Formula & Symmetry & Case & Functional & Mean atomic volume [A^3/atom] \\
\hline
ZnAg4S3 & Cc & - & r2SCAN+rVV10 & 19 \\
BeSi2Sb2 & P1 & - & r2SCAN+rVV10 & 23 \\
CaGa2WTe6 & P-31m & - & r2SCAN meta-GGA & 32 \\
Ti4Te5 & P6_3/mmc & - & r2SCAN+rVV10 & 24 \\
GaTl3Sb4 & I-43m & - & r2SCAN+rVV10 & 28 \\
InTiC & P2_1/m & - & r2SCAN meta-GGA & 16 \\
Co2MnO6H & Pnma & - & r2SCAN meta-GGA & 8 \\
W4SrGe & P-6m2 & - & r2SCAN meta-GGA & 20 \\
Cu2SrBa3Se4 & P1 & - & r2SCAN meta-GGA & 30 \\
Fe4CoZnO8 & F-43m & - & r2SCAN+U & 11 \\
Al3ZnSc2 & Fmmm & - & r2SCAN meta-GGA & 18 \\
Al2TiO5 (aluminum titanate) & C2/c & spin-paired calculation & r2SCAN meta-GGA & 9 \\
NbCo2SrN3 & Cmc2_1 & - & r2SCAN meta-GGA & 15 \\
PtW & Pmma & - & r2SCAN meta-GGA & 15 \\
Cu3Si2Bi3 & P1 & - & r2SCAN+rVV10 & 22 \\
TiCrN & P4/nmm & - & r2SCAN meta-GGA & 11 \\